Calculated properties

* YCoAs₂ [P4/nmm, No. 129]: r2SCAN electrons per atom (filled shells, Y 4d) 2.2, electrons per atom (filled shells, Co 3d) 8.0, band centre from the Fermi level (filled shells, Co 3d) -1.86 eV, electrons per atom (filled shells, As 4s) 1.6, band centre from the Fermi level (filled shells, As 4s) -11.51 eV, electrons per atom (filled shells, As 4p) 3.6
* Sr₃Ge₂Si₂ [C2/m, No. 12]: r2SCAN colour CIELAB (L*) 69, colour CIELAB (a*) -1, colour CIELAB (b*) -2, colour CIELAB (C*) 2
* CaLaY2Ru [P4/mmm]: r2SCAN permittivity at 633 nm (ε1) -3.6, permittivity at 633 nm (ε2) 14
* Ta₄Rh₅Ir [P1̄, No. 2], Mössbauer hyperfine parameters of 193Ir: r2SCAN isomer shift against Ir metal (Ir) 1.16 mm/s